DFT results

When a 4-atom Ru cluster on TiN(111), with a full layer of O in the places of the next N (lowest form found, unreacted with the surface) is calculated with r2SCAN+rVV10 (remark: this method missed its lab check; an idealized termination), the energy released per atom when isolated adatoms aggregate into the cluster (positive if exothermic) is 0.72 eV, the detachment energy of one atom to an isolated adatom is 1.77 eV, the E$_{f}$/atom, referenced to the bulk metal is 3.06 eV and the cohesive energy per atom of the adsorbed cluster, including its bonding to the surface, vs. free atoms (positive = bound) is 3.61 eV.
We ran rev-vdW-DF2 on a 6-atom Au cluster on bare β-Si$_{3}$N$_{4}$(0001) (most stable cluster geometry obtained, surface reaction not included) (remark: the same calculation in r2SCAN+rVV10 missed its lab check; the surface is metastable, as it has a lower form) and found that its energy released per atom when isolated adatoms aggregate into the cluster (positive if exothermic) is 0.61 eV, its detachment energy of one atom to an isolated adatom is 0.68 eV, its E$_{f}$/atom, referenced to the bulk metal is 0.28 eV, its cohesive energy per atom of the adsorbed cluster, including its bonding to the surface, vs. free atoms (positive = bound) is 3.09 eV, its dissociation energy into adsorbed 4-atom and 2-atom clusters is 0.34 eV and its dissociation energy into adsorbed 3-atom and 3-atom clusters is 0.12 eV.
We ran r2SCAN+rVV10 on Co ad-cluster of 3 atoms on Ru(0001) (most stable cluster geometry obtained, surface reaction not included) (remark: this method missed its lab check) and found that its energy released per atom when isolated adatoms aggregate into the cluster (positive if exothermic) is 0.26 eV, its detachment energy of one atom to an isolated adatom is 0.57 eV and its cohesive energy per atom of the adsorbed cluster, including its bonding to the surface, vs. free atoms (positive = bound) is 4.29 eV.
We ran r2SCAN+rVV10 on a 3-atom Ni cluster on Si(100)-(2×1), with one H on each dimer atom (lowest form found, including any reaction with the surface) (remark: this method missed its lab check; an atom lies within the surface; it reacts with the surface, and a lower structure may well be missing) and found that its energy released per atom when isolated adatoms aggregate into the cluster (positive if exothermic) is -0.13 eV, its E$_{f}$/atom, referenced to the bulk metal is 0.80 eV and its cohesive energy per atom of the adsorbed cluster, including its bonding to the surface, vs. free atoms (positive = bound) is 4.05 eV.